DFT results

Compound  Symmetry  System  Theory  Remark  Result
low-density amorphous InGaZnO4 (4.75 g/cm³)  -  O atom (bonded to 1 In, 1 Ga and 1 Zn; 3.13 Å from the defect) at an O vacancy (charge 0; the missing O was bonded to 1 In, 1 Ga and 1 Zn; nearest metals In at 1.6 Å, Ga at 1.7 Å, Zn at 1.8 Å, In at 3.7 Å and Zn at 4.0 Å)  r²SCAN  such values missed their lab check; a learned potential made the glass  ¹⁷O C_Q 4.75 MHz; EFG tensor asymmetry 0.66
zinc blende gallium arsenide  F-43m  interstitial H atom complexed with N replacing As, charge +1, atom: As with 4 Ga at 2.38 to 2.49 Å, 3.6 Å from the defect  r²SCAN  -  ground-state Bader charge of As -0.66 e; Bader charge difference Δq of As (defective minus pristine crystal) 0.01 e
SF4/cubic TaN(100) adsorption system (bare surface, distorted)  -  coverage 0.65 per nm², reacted: split into S (on Ta) and 4 × F (on Ta), 4 S-F bonds opened  vdW-DF2  the same calculation in r2SCAN+rVV10 missed its lab check; the clean slab has a lower form in this method; the thin slab distorts; the surface is metastable, as it has a lower form  reactive chemisorption energy, gas-phase reference (negative = exothermic) -13.63 eV
cubic Al3Sc (scandium trialuminide)  Pm-3m  suspended 0.61 nm diameter [111]-oriented nanowire, modeled as a periodic Al9Sc3 cell of 12 atoms  PBEsol on rescaled r2SCAN geometries  not checked against measurements  energy ΔE above the bulk crystalline phase (T = 0 K) 1.284 eV per atom; excess energy per unit nominal surface area at 0 K 1.84 J/m²